DFT results

MgAl2O4 spinel [Fd-3m], interstitial Ti by DD-RSH-CAM => closest titanium–oxygen distance, charge state +4 1.85 Å, closest titanium–oxygen distance, charge state +3 2.02 Å, closest titanium–oxygen distance, charge state +2 2.11 Å, closest titanium–oxygen distance, charge state +1 2.08 Å, closest titanium–oxygen distance, charge state 0 1.88 Å, closest titanium–oxygen distance, charge state -2 2.01 Å